First-principles data

N/Ti-terminated TiN(100) with adsorbed Ti(NH$_2$)I$_2$ by rev-vdW-DF2 -> minimum adsorbate–surface Ti–N distance 1.95 angstrom, d$_{min}$(Ti_ads-Ti_surf) 2.88 angstrom, minimum adsorbate–surface I–Ti distance 3.07 angstrom, minimum adsorbate–surface N–Ti distance 2.17 angstrom, Ti–I bond distance in the adsorbate 2.68 angstrom, Ti–N bond distance in the adsorbate 2.01 angstrom